Simulation summary

Calculations on P replacing Ni in NiSi2 [No. 225] with DFT-PBEsol (remark: not checked against measurements; the real crystal may never be dilute in its defects) yield a defect formation energy relative to the lowest-energy P site at the Ni-rich limit where a native defect becomes spontaneous of 1.97 eV, a defect formation energy relative to the lowest-energy P site at the Si-rich limit where a native defect becomes spontaneous of 0.00 eV and a ΔE_f relative to the most stable P site (midpoint chemical potentials) of 0.91 eV.